Computed values

ordered Si0.5Ge0.25Sn0.25 (R3m, No. 160) was studied in PBE (remark: doubtful), where its density of states within about 0.2 eV of the Fermi energy equals 0.062 states/eV per atom.